Computed values

Within r2SCAN shifted to the HSE06 gap, Na4PdGeO6 (C2, #5) is found to have a refractive index n for 589 nm light polarised normal to (001) of 2.03, a nb(589 nm) of 2.30 and a refractive index n along [100] at λ = 589 nm of 2.31. Within r2SCAN+U, Co3(PO4)2·H2O (P2_1/c, #14) is found to have a Pugh's ductility index (B/G) of 2.39, a longitudinal speed of sound of 5.62 km s⁻¹, a transverse sound velocity of 2.91 km s⁻¹, an average sound velocity of 3.26 km s⁻¹, a θ_Debye of 435 K and a minimum phonon thermal conductivity of 1.3 W/m·K.